Calculated properties

r²SCAN run on CaY2S4 in Cmcm finished: gap slope with pressure = -44.3 meV/GPa, computed gap slope with log volume = 3.04 eV, computed least direct gap slope with log volume = 2.64 eV, hydrostatic bulk modulus = 68.6 GPa
r2SCAN+U run on Ni2Fe3Sb(PO4)6 in R3 finished: gap slope with pressure = 36.0 meV/GPa, computed gap slope with log volume = -5.15 eV, computed least direct gap slope with log volume = -4.88 eV, log moment slope with log volume = 0.02, hydrostatic bulk modulus = 143 GPa
r2SCAN+rVV10 run on InSb2S4F in C2/m finished: gap slope with pressure = -93.1 meV/GPa, computed gap slope with log volume = 2.30 eV, hydrostatic bulk modulus = 24.7 GPa
r²SCAN run on BaNbO2(AsO4) in P21/c finished: gap slope with pressure = -9.6 meV/GPa, computed gap slope with log volume = 0.57 eV, computed least direct gap slope with log volume = 0.29 eV, hydrostatic bulk modulus = 59.0 GPa
r2SCAN+U run on CaCoTe2O8 in Cmmm finished: gap slope with pressure = 4.9 meV/GPa, computed gap slope with log volume = -0.59 eV, log moment slope with log volume = 0.00, hydrostatic bulk modulus = 122 GPa
r²SCAN run on yttrium selenide fluoride in P-6m2 finished: gap slope with pressure = -12.8 meV/GPa, computed gap slope with log volume = 1.25 eV, computed least direct gap slope with log volume = 1.25 eV, hydrostatic bulk modulus = 98.2 GPa
r2SCAN+U run on Ba5Mn3O12Cl in P63/m finished: gap slope with pressure = 6.3 meV/GPa, computed gap slope with log volume = -0.39 eV, computed least direct gap slope with log volume = -0.37 eV, log moment slope with log volume = 0.13, hydrostatic bulk modulus = 61.5 GPa
r2SCAN+U+rVV10 run on FeC6O4Cl2·3H2O in C2/c finished: gap slope with pressure = -101 meV/GPa, computed gap slope with log volume = 2.30 eV, computed least direct gap slope with log volume = 1.57 eV, log moment slope with log volume = -0.15, hydrostatic bulk modulus = 22.8 GPa